| Formula | Space group | Method | C44 [GPa] | Poisson's ratio (Voigt–Reuss–Hill average) |
|---|---|---|---|---|
| Co₇Ni₄Ru | P3m1, #156 | MACE-MPA-0 (machine-learned potential) | 82.98 | 0.292 |